First-principles data

According to r²SCANh, a neutral tellurium vacancy defect in BiInTe in Pnma, No. 62 has a change in net spin moment caused by a single vacancy of 0.00 μ_B.
According to r²SCAN0, La4NiSi5O18 in P1, No. 1 (remark: the magnetic order is undecided) has a maximum local magnetic moment of 2.02 μ_B and a saturation magnetic polarisation Js of 0.06 T.
At the GGA-PBEsol level, ZrTi3N4 in Cmmm, No. 65 shows a net magnetic moment μ of 0.00 Bohr magnetons per atom.
According to r²SCAN, the CaHf3N4(01-18) surface in R-3m, No. 166 (remark: on (01−18), O next to Hf, H to Hf and N) has a ΔE‡_diss(H2O*, r²SCAN) of 0.13 eV and a r2SCAN saddle-point energy for H2O dissociation of -0.619 eV.
At the r²SCAN+rVV10 level, the CaSb4Te7(10-13) surface in P-3m1, No. 164 shows a surface energy σ of 0.43 J/m^2.
According to r²SCAN, the ZnHf4N3(0001) surface in P63/mmc, No. 194 has a surface energy σ of 1.81 J/m^2.
At the RPA on RPBE's orbitals, for r²SCAN's lowest face level, B2 OsSi shows a RPA surface energy of 2.27 J/m^2.
At the r²SCAN+U level, YTiNbO6 in Pna21, No. 33 shows a G of 95 GPa and a Young's modulus of 245 GPa.
At the r²SCAN level, YMgFe4 in F-43m, No. 216 shows a maximum local magnetic moment of 2.68 μ_B, a saturation magnetic polarisation Js of 1.13 T, an abs(P(EF)) of 49 % and an energetic preference for ferromagnetism over the lowest-lying alternative ordering of 34 meV per magnetic atom.
At the r²SCAN level, Cs2GeSe3 in C2/m, No. 12 shows a net magnetic moment μ of 0.00 Bohr magnetons per atom.
According to r²SCAN, Ca2Nb3O8 in C2/m has an elongation of the Wulff polyhedron of 1.17, a flatness of the crystal's equilibrium form of 1.25, a largest {hkl} Wulff area fraction of 40 %, a Wulff-averaged surface energy of 0.81 J/m^2, an E_form (5 nm NP) of -2.887 eV/atom and an ECS sphericity of 0.916.
According to the study of adsorption in HSE06+D4 (starting from r²SCAN's structures), the Ba5Bi2O2(001) surface in Pnma, No. 62 (slab: large) (remark: at this coverage) has an E_ads(H) from HSE06+D4 of 0.04 eV.
According to the study of doping limits (r²SCAN, against HSE06's band edges), Ag2MgSiSe3S in Cm, No. 8 has a depth of the n-type pinning level below the bottom of the conduction band of 0.879 eV and a p-type Fermi level limit above Ev of 0.13 eV.
According to r²SCAN, PtSe2 in R-3m, No. 166 has a net magnetic moment μ of 0.00 Bohr magnetons per atom.
According to r²SCAN, the TaPt4(121) surface in I4/m, No. 87 has an E_vac − EF of 5.19 eV.
At the HSE06 level, NaScHfO4 in Pmc21, No. 26 shows a theoretical direct gap Eg^dir of 5.83 eV and a theoretical band gap including spin-orbit coupling of 5.83 eV.
At the r²SCAN+rVV10 level, a neutral selenium vacancy defect in Y4BiSe2 in Cmcm, No. 63 shows a change in net spin moment caused by a single vacancy of 0.00 μ_B.
According to r²SCAN, Sr16Y8Ta7VO48 in I4/m has a net magnetic moment μ of 0.00 Bohr magnetons per atom.
At the r²SCAN level, the wurtz-stannite Cu2CdSiS4(110) surface shows a surface energy σ of 0.33 J/m^2.
According to r²SCAN, the PrPt2Zn4(100) surface in P42/mnm, No. 136 has a surface energy σ of 1.21 J/m^2.
According to r²SCAN, TaCu2 in P63/mmc, No. 194 has an incompressibility of 197 GPa.
According to r²SCAN, Y5S2 in C2/c, No. 15 has a cell volume per atom of 26.2 Å³ per atom.
At the r²SCAN+rVV10 level, the cubic perovskite BaNbO3(100) surface in Pm-3m, No. 221 shows a surface energy σ of 1.48 J/m^2.
According to r²SCAN, the Ca3ZnO(100) surface in Pm-3m, No. 221 has a surface energy σ of 0.63 J/m^2.
According to HSE06, Ga27As26N in F-43m, No. 216 has a net magnetic moment μ of 0.00 Bohr magnetons per atom.
According to r²SCAN, the (100) surface of Sc2BiO in P4/nmm has an adsorption energy of the undissociated H2 molecule with the r²SCAN meta-GGA of -0.47 eV.
At the r²SCAN level, the CaAu6(001) surface in C2/c, No. 15 shows a surface energy σ of 0.96 J/m^2.
At the r²SCAN level, SrNiHf7O16 in P1 shows a D_calc of 8.83 g cm⁻³, an E_hull (compound itself excluded from the hull) of 81 meV per atom and a cohesive energy (E_coh) of 7.34 eV/atom.
According to r²SCAN, SrAu2S2 in I41/amd, No. 141 has an incompressibility of 42 GPa.
According to r²SCAN, NdNi4Si in Cmmm has a G of 69 GPa and a Young's modulus of 180 GPa.
At the r²SCAN level, Li2MgSiO4 in Pc, No. 7 shows a D_calc of 2.64 g cm⁻³, an E_hull (compound itself excluded from the hull) of -23 meV per atom and a cohesive energy (E_coh) of 5.43 eV/atom.
According to HSE06, BiTiO3Cl in Pnma, No. 62 has a theoretical direct gap Eg^dir of 4.39 eV, a D_calc of 5.37 g cm⁻³ and an E_hull (compound itself excluded from the hull) of 58 meV per atom.